Simulation summary

bare TiN(100) surface, H2 adsorbed on a full inhibitor layer of butyltrihydroxysilane (bound by Si(nBu)(OH)3 → SiC4H11O3* + ½ H2; 5.6 per nm²), 1.78 nm² supercell, gas pressure 10 Pa; transition-state theory on r²SCAN+rVV10 (remark: this method missed its lab check on layers' densities and losses); log10 θ_mol,eq (fractional, non-reactive) at 250 °C -6.9
bare W(110) surface, tricarbonyl(trimethylenemethane)ruthenium adsorbed on a full inhibitor layer of butanethiol (bound by BuSH → C4H9S* + ½ H2; 6.1 per nm²), 1.48 nm² supercell, gas pressure 10 Pa; transition-state theory on optB88-vdW//r²SCAN+rVV10 (remark: not checked against measurements; with estimated vibrations); log10 θ_mol,eq (fractional, non-reactive) at 250 °C -10.4